reconstructed F-terminated a-Al₂O₃ surface, recoil ejection of AlF from the surface, 18.28 eV of recoil energy imparted along the outward normal to the entire AlF moiety, attached via 3 Al–O bonds with its Al lying 1.40 Å beneath the topmost atom, 1.11 nm² simulation cell, 0 K, single run; r2SCAN molecular dynamics (remark: a learned potential made the glass); change in potential energy ΔU at t = 62.06 fs: 12.12 eV; change in potential energy ΔU at t = 76.72 fs: 12.61 eV
amorphous In-Ga oxide (In:Ga = 2:1), O atom (bonded to 2 In and 1 Ga at 1.92 to 2.18 Å), defect-free, quenched sample 4; LAK on r2SCAN geometries (remark: such values missed their lab check; a learned potential made the glass); C_Q(¹⁷O): 4.43 MHz
fragmentation of surface-bound AlH(CH₃)₂ into surface-bound AlH(CH₃) and CH₃ on RhAl(110) with Al/Rh termination and a pre-existing Rh adlayer of 15.8 atoms nm⁻², 1.01 nm² of surface per periodic cell; RPBE//rev-vdW-DF2 (remark: a bond is so stretched that an adsorbate may be little more than its pieces; a pose with a barely broken bond is lower; an adsorbed state may be short-lived; it may split as it lands; the barrier may be far too high, as the top wasn't joined to the reactant; no saddle, as the path falls straight to the products); top of the proposed energy profile, referenced to the adsorbed reactant: 0.34 eV
gaseous Ni(acac)I, acac: acetylacetonate; ωB97M-V//ωB97X-D3(BJ); GS spin multiplicity: 3
reaction Ru(cod)(CO)3* → Ru(cyclo[CCH2CH2CHCHCH2CH2CH])(CO)3* + H* on Ru(0001) precovered with 7.5 CO per nm², 1.59 nm² cell, cod: 1,5-cyclooctadiene; harmonic transition-state theory on optB88-vdW//rev-vdW-DF2 (remark: the same calculation in rev-vdW-DF2 missed its lab check on clean surfaces' barriers; may be too fast, as any rise to the separated fragments isn't counted); log10 of the probability of reaction per impinging gas molecule at 300 °C, provided the layer does not block it: 0.0
amorphous SiC:H dielectric whose H atomic fraction is 42% (represented by Si₄₀C₄₄H₆₀), reaction Si-C + HBr → Si-Br + H-C of one molecule with one Si-C bond, at one 1.88 Å bond picked as typical, with the attacked Si bonded to 3 C and 1 Si, and the leaving C to 2 H and 2 Si at angles of 101°, 113° and 116° to the bond; transition-state theory on r2SCAN+rVV10 (remark: not checked against measurements; the glass is a bond-switching model; other bonds change too; may be several orders of magnitude too high; a higher saddle may lie on the way; no tunnelling or back reaction); common logarithm of the rate constant in s⁻¹ at T = 25 °C, given a molecule neighboring the bond: 6.3; decadic logarithm of the rate in s⁻¹, normalised per bond, with the dissolved molecules in equilibrium with 1 bar of gas at 25 °C: -30.7
reaction of adsorbed cyclo[C(O)CCH₂CHCHCCHCH] with adsorbed O to adsorbed cyclo[C(O)CCHCHCHCCHCH] and OH on Rh(100); optB88-vdW//rev-vdW-DF2 (remark: not checked against measurements); energy change of the surface reaction, each species adsorbed on its own: -0.06 eV
h-BN [P63/mmc], N on B's site next to interstitial H, at the measured lattice, charge 0, spin 1/2, about Cs symmetry, nucleus: B with 3 N at 1.42 to 1.46 Å, 2.92 Å from the atom with the most spin, mean of 2 alike; HSE06 (remark: in a test radical the isotropic part was over 25% off the all-electron value); principal ¹¹B hyperfine coupling constant of smallest magnitude: -0.74 MHz; principal ¹¹B hyperfine coupling constant with the second-largest absolute value: -1.26 MHz; principal ¹¹B hyperfine coupling constant with the largest absolute value: 1.29 MHz; core-polarization correction to the ¹¹B Fermi-contact hyperfine coupling: -0.61 MHz